First-principles data

amorphous mixed oxide of indium, gallium and zinc in the atomic proportions 4:1:1, In atom (bonded to 6 O at 2.13 to 2.24 Å), quenched, defect-free, sample ID 6 | r2SCAN (remark: such values missed their lab check, which had only other elements; a learned potential made the glass) | ¹¹⁵In quadrupole coupling C_Q (eQV_zz/h) 168 MHz | η (EFG) 0.42
BN (F-43m), Si on B's site, charge 0, spin 1/2, about C3v symmetry, nucleus: N with 3 B at 1.58 Å and 1 Si at 1.69 Å, 1.69 Å from the atom with the most spin | DD-PBE0 on HSE06 geometries (remark: this charge is never the stable one; the cell is far too small for this state) | isotropic ¹⁴N hfcc 25.1 MHz | nitrogen-14 anisotropic hyperfine parameter (A∥ − a)/2 0.06 MHz | ¹⁴N NQCC -0.65 MHz | site spin magnetisation (Voronoi-cell integration) 0.008 electrons
gaseous Zr(OMe)4(NCMe), name: (acetonitrile)tetramethoxozirconium | binary-encounter-Bethe (BEB) theory on G0W0 levels//ωB97X-D3(BJ) (remark: not checked against measurements) | maximum total ionisation cross section by electron impact 32.2 Å² | electron energy E_max at peak ionization cross section 80 eV
HfSiO4 (I4_1/amd), vacant Hf site next to F replacing O (VHf–FO), charge -1, atom: O with 1 O at 1.49 Å and 1 Si at 1.70 Å, 1.9 Å from the defect | r2SCAN ΔSCF (remark: such values missed their lab check; less sure, as charge may have moved towards the hole) | O 1s binding energy shift with respect to the pristine bulk 1.57 eV | core-hole screening component of the oxygen 1s XPS chemical shift vs. the defect-free crystal -0.25 eV